Computed values

At the DFT-LDA level, the (111) surface of PtCu3 (Pm-3m) (10.6 Å film) shows a work function Φ of 5.4 eV.
At the HSE06 hybrid DFT level, a slab model of the (101) surface of Zr6C2N (t_film ≈ 10 Å, surface ∥ parent {301}_tet, Ge replacing the outermost C) (remark: doubtful: this k-mesh is coarse for a metal) shows a work function Φ of 4.8 eV.
At the HSE06+D3(BJ) level, a sheet of TaPdTe5 (Cmcm) (1 layer) shows a work function Φ of 4.9 eV.
At the r2SCAN meta-GGA level, neutral antisite Ta on the Mo sublattice in a sheet of MoTaSe4 (supercell of 36 atoms) shows a work function Φ of 5.6 eV.
According to MS1, AuPd (100) (No. 51) (thickness t = 9.3 Å) has a work function Φ of 5.3 eV.
According to MVS, In2La4O (100) (No. 139) (thickness t = 12.2 Å) has a work function Φ of 2.6 eV.
According to r2SCAN meta-GGA, nickel carbide (11-20) (No. 182) (thickness t = 4.5 Å) has a work function Φ of 4.7 eV.
At the GGA-PBEsol level, a slab model of the (10-10) surface of CuTi6Te2 (thickness ≈ 12 Å, indices referred to the ordered cell, Zr substituted for the outermost Ti) shows a work function Φ of 3.6 eV.
According to GAM, the (101) surface of TaNb4Ga3 (I4/mcm) (11.3 Å film) has a work function Φ of 3.9 eV.
According to BEEF-vdW, a slab model of the (110) surface of PtCo2 (approximately 7 Å thick, {100} in cubic notation, with rhodium replacing the outermost cobalt) has a work function Φ of 5.4 eV.
At the HISS level, a slab model of the (100) surface of Pt2CoRh6 (thickness ≈ 11 Å, indices referred to the ordered cell, Ir substituted for the outermost Rh) (remark: doubtful) shows a work function Φ of 4.8 eV.
According to optB88-vdW, a slab model of the (100) surface of Al2NbTa2 (thickness ≈ 14 Å, indices referred to the ordered cell, Zn substituted for the outermost Al) has a work function Φ of 3.9 eV.